DFT results

According to r2SCAN, the (10-10) surface of Ti2ZnN (space group P63/mmc) (12.9 Å film) has a mean nearest-neighbor separation of 2.195 Å, a separation of the film's two opposite outermost atomic planes of 11.40 Å and a minimum atomic pair distance r_min of 2.027 Å.